crystal; case; method; remark; anisotropic ¹⁸³W hyperfine coupling constant b (A∥ = a + 2b) [MHz]
ferroelectric orthorhombic HfO2; tungsten incorporated on the hafnium sublattice, charge -1, spin 3/2, about C1 symmetry, nucleus: W with 6 O at 2.07 to 2.23 Å, part of the defect and with the most spin; r2SCAN on HSE06 geometries; "transition-metal guests' couplings missed their lab check; the electron may be partly the host's own; the orbital term is left out, and may be large; the isotropic part lacks core polarization; in a test radical the isotropic part was over 25% off the all-electron value"; -2.41